Simulation summary

At the r²SCAN level, a Ga dangling bond (backed by three N) with Si in place of the Ga near the interface of HfO2 on GaN(0001) (0.7 Å from the HfO2/Ga-face GaN(0001) interface (interface 1), on the GaN side) (remark: one site in one model; the same calculation in HSE06 missed its lab check) shows a +2/+1 CTL relative to the GaN VBM of 1.32 eV and a +1/0 CTL relative to the GaN VBM of 2.14 eV.
At the HSE06 level, N vacancy close to the GaN(1-100)/Si3N4 interface (d = 2.5 Å from interface 2 into a-Si3N4, local coordination 3 × Si) (remark: one site in one model; this method missed its lab check) shows a +1/0 CTL relative to the GaN VBM of 3.09 eV, a thermodynamic transition level (+1/0), energy below the conduction band edge of GaN of 0.12 eV, a +1/0 CTL referenced to the VBM of amorphous Si3N4 of 2.12 eV and an Ec − E(+1/0), amorphous Si3N4 of 2.32 eV.
At the HSE06 level, an N vacancy with added 2 H near the interface of Al2SiO5 on GaN(0001) (1.5 Å into the GaN from interface 1, the Ga face, (0001), of GaN against Al2SiO5) (remark: one site in one model; a metastable level; the passivant doesn't stay bonded at the defect; the defect moves or rebonds away from this site; includes a wider rearrangement of the stack; an unsure charge correction; this method missed its lab check) shows a +5/+4 CTL relative to the GaN VBM of 2.00 eV.
According to TASK, an Al-vacancy defect near the interface of pseudomorphically strained Al0.5Ga0.5N on GaN(0001) (Al0.5Ga0.5N side, 1.6 Å from interface 1, adjacent GaN (0001) with Ga polarity, 4 N bonded site) (remark: one site in one model; the same calculation in HSE06 missed its lab check) has a 0/-1 CTL relative to the GaN VBM of 0.85 eV, a -1/-2 CTL relative to the GaN VBM of 1.28 eV and a -2/-3 CTL relative to the GaN VBM of 1.66 eV.
According to TASK, C on Ga's site with added H near the interface of Al2O3 on GaN(0001) (3.3 Å into the GaN from interface 1, the Ga face, (0001), of GaN against Al2O3) (remark: one site in one model; the passivant doesn't stay bonded at the defect; includes a wider rearrangement of the stack; involves a charge at which the stack's own anions bond to each other; the same calculation in HSE06 missed its lab check) has a +4/+2 CTL relative to the GaN VBM of 0.05 eV.